Calculated properties

Within DFT (LDA), a 2D sheet of 4H-tin disulfide (1-layer-thick film) is found to have a conduction band minimum below the vacuum level of 5.53 eV. Experiment gives SnS2 (P-3m1) an electron affinity of 4.16 eV (single crystal, 300 K, slight surface contamination, possible band bending, XPS and IPES).